crystal  case  method  remark  log10 of the equilibrium fractional coverage by the intact molecule at 250 °C, ignoring reactions
amorphous SiO2 surface bearing 4.1 OH groups per nm²  MoOCl4 adsorbed, 1.45 nm² supercell, gas pressure 10 Pa  transition-state theory on r²SCAN+rVV10  not checked against measurements; one patch of a glass that a learned potential made; the slab has a lower form  -5.0
amorphous Si3N4 with 4.3 NH2 and 4.3 NH per nm²  (cyclopentadienyl)tris(dimethylamido)hafnium adsorbed on a full inhibitor layer of butyltrihydroxysilane (bound by Si(nBu)(OH)3 + NH2* → SiC4H11O3* + NH3; 3.4 per nm²), less one molecule per cell,, 1.16 nm² cell, gas at 10 Pa  transition-state theory on rev-vdW-DF2//r²SCAN+rVV10  not checked against measurements; one patch of a glass that a learned potential made; the reference layer relaxed to a lower form; the slab has a lower form; with estimated vibrations  -5.3